| crystal | symmetry | system | functional | remark | electron effective mass [m0] |
|---|---|---|---|---|---|
| ordered InAl₀.₅Ga₀.₅O₃ | No. 146 | - | PBEsol | - | 0.23 |
| Be₃Zn₃S₄Se₂ | No. 8 | - | PBEsol | - | 0.21 |
| Pb₃HfZrTiO₉ | No. 8 | - | WC | doubtful | 0.42 |
| Sc₃GaBAl₃N₈ | No. 6 | - | r2SCAN | - | 0.32 |
| LaLuTa₂O₈ | No. 3 | - | PBEsol | - | 1.82 |
| mercury indium sulfide | No. 227 | - | revPBE | - | 0.05 |
| ordered Hf₀.₅Zr₀.₅Se₂ | No. 12 | ultrathin sheet, 1L | optB88-vdW | doubtful | 0.32 |
| Hf₃Zr₃N₆SO₂ | No. 8 | - | r2SCAN | doubtful | 1.50 |